First-principles data

We ran PET-MAD-S 1.6 (machine-learned potential) on Y2Al3S6 [C2] (remark: doubtful: the cell and its end members may not have kept one structure) and found that its alloy formation enthalpy from the C2/m parent compounds Al5S6 and Y5S6 is 68.17 meV per atom.